Simulation summary

Q: What does DFT (r2SCAN) give for Al2MnHf in P4/mmm, #123?
A: The maximum ρλ over the transport axes is 22.4 ×10⁻¹⁶ Ω m².

Q: What does DFT (r2SCAN) give for AlRuNiMn in F-43m, #216?
A: The Mn 3d PDOS at EF (states/eV/Mn atom) is 0.32, the Ni 3d PDOS at EF (states/eV/Ni atom) is 0.11, the Ru 4d PDOS at EF (states/eV/Ru atom) is 0.41 and the Al 3p PDOS at EF (states/eV/Al atom) is 0.069.

Q: What does r2SCAN+U give for Ti2Cr2O7 in C2/m, #12?
A: The band-gap shift per unit pressure is -0.9 meV/GPa, the calculated V(dE_g/dV) is 0.14 eV, the d ln M/d ln V is 0.23 and the bulk modulus is 156 GPa.

Q: What does DFT (r2SCAN) give for GaMn3Ti4 in Pmmm, #47?
A: The interband ε2 at 3 eV is 18 and the interband ε2 at 5 eV is 9.9.

Task: estimate the DFT (r2SCAN) result for BiPd2Mg8 in C2/m, #12.
Answer: interband ε2 at 0.5 eV 86, interband ε2 at 0.75 eV 53, interband ε2 at 1 eV 43, interband ε2 at 1.25 eV 34, interband ε2 at 1.5 eV 28 and interband ε2 at 2 eV 20

Q: What does DFT (r2SCAN) give for D0a Ni3Ta?
A: The C11 is 410 GPa, the C12 is 142 GPa, the C13 is 174 GPa, the C22 is 421 GPa, the C23 is 172 GPa and the C33 is 392 GPa.

Task: estimate the DFT (r2SCAN) result for KFeTiS3 in Cmcm.
Answer: electron DOS mass mde 3.5 m0, conduction-band effective DOS at room temperature 1.7e+20 cm^-3, CB1–CB2 separation within the CBM spin channel 0.00 eV, effective mass (holes) 1.2 m0, valence-band density-of-states effective mass 5.0 m0 and hole effective density of states (Nv) at room temperature 2.8e+20 cm^-3

Task: estimate the DFT (r2SCAN) result for CrRb2CsH6 in Fm-3m, #225.
Answer: closest Cr–H contact distance 1.74 Å, closest Cs–H contact distance 2.79 Å and closest Rb–H contact distance 3.24 Å

Task: estimate the DFT (r2SCAN) result for Dy2SrO4 in Pnma, #62.
Answer: modulus of rigidity 69.3 GPa, E 175 GPa, Poisson's ratio 0.26, ρ_calc 7.76 g/cc, bulk modulus 118 GPa and universal anisotropy index A^U 0.21

Q: What does DFT (r2SCAN) give for InPt6Pd2 in P4_2/mnm, #136?
A: The ε1 at 633 nm is -16 and the imaginary permittivity ε″ at 633 nm is 20.

Q: What does hybrid DFT (HSE06) give for Ca3SbP in Pnma, #62?
A: The calculated bandgap is 1.74 eV.

Task: estimate the DFT (r2SCAN) result for Pd5CaSi in P4/mmm, #123.
Answer: mean atomic volume 16.3 A^3/atom